Simulation summary

Crystal & Space group & System & Theory & Remark & Result \\
\hline
FeCo4Pd2Pt3 & Pmm2, No. 25 & - & PBEsol+DMFT & - & calculated energy band gap 0.0 eV \\
Ba2Zn2AsSbF2 & P4mm, No. 99 & V_{Zn}^0 center, vs. pure elements, 32 atoms/cell & LDA & doubtful: it includes the strain energy of another functional's geometry & defect formation energy 1.1 eV \\
YSc4In2N7 & C2/m & Cd substituting for Sc (site 2 of 2), 1 in 8 & PBEsol & - & calculated largest energy gap near the Fermi level 1.387 eV; calculated HOMO-LUMO energy gap ΔE_HL 0.000 eV \\
Y5Bi4Te & I4/m & (110) surface, 13.9 Å film & LDA & doubtful: it includes the strain energy of another functional's geometry & surface energy γ 1.0 J/m^2 \\
ordered Zr2.5Ti0.5TaN & I4/mmm, No. 139 & - & PBEsol & - & ΔH_f -0.7 eV per atom \\
Rb2CaSn2Se4 & C2/m, No. 12 & (010) slab, film thickness 8.3 Å & HSE06 & - & surface energy γ 0.2 J/m^2 \\
Sr2MgAg4Ga3 & P-4m2, No. 115 & Ga_{i}^0 center, vs. pure elements, 30 atoms/cell & HSE06 & doubtful: it includes the strain energy of another functional's geometry & defect formation energy 1.0 eV \\
wolframite-type InVO4 & - & Cd_{V} center, 1 of 4 replaced & mBJ & - & total spin moment m_s of the cell 3 μ_B; largest on-site spin moment 0.781 μ_B \\